Computed values

amorphous InGaZnO4, Zn atom (neighbours O at 1.87, 1.99, 2.00 and 2.02 Å; H at 1.84 Å; nearest metal Zn at 2.82 Å; 1.84 Å from the defect) at an O vacancy holding two H (charge +1; as two H on metals; the missing O was bonded to 2 In, 1 Ga and 1 Zn; nearest metals Ga at 2.1 Å, In at 2.2 Å, Zn at 2.3 Å, In at 2.5 Å and Zn at 3.2 Å) / HSE06 on r2SCAN geometries (remark: a learned potential made the glass; the structure isn't a minimum in HSE06; the isotropic part lacks core polarization; this form is never the stable one in HSE06) / A_iso(⁶⁷Zn): -58.9 MHz / ⁶⁷Zn hyperfine principal value (smallest in magnitude): -49.7 MHz / intermediate-magnitude ⁶⁷Zn A-tensor principal component: -52.4 MHz / largest-magnitude principal value of the ⁶⁷Zn hyperfine tensor: -74.5 MHz
amorphous mixed oxide of indium, gallium and zinc in the atomic proportions 1:3:6, Zn atom (neighbours O at 1.88, 1.92, 2.00 and 2.00 Å; nearest metal Ga at 2.81 Å; 4.59 Å from the defect) at an O vacancy (charge +1; the missing O was bonded to 2 Ga and 1 Zn; nearest metals Ga at 1.6 Å, Ga at 1.8 Å, Zn at 2.5 Å, Ga at 3.4 Å and Zn at 3.5 Å) / LAK on r2SCAN geometries (remark: not checked against measurements; a learned potential made the glass; the isotropic part lacks core polarization; this form is never the stable one in HSE06) / A_iso(⁶⁷Zn): 5.9 MHz / ⁶⁷Zn hyperfine principal value (smallest in magnitude): 5.0 MHz / intermediate-magnitude ⁶⁷Zn A-tensor principal component: 5.2 MHz / largest-magnitude principal value of the ⁶⁷Zn hyperfine tensor: 7.6 MHz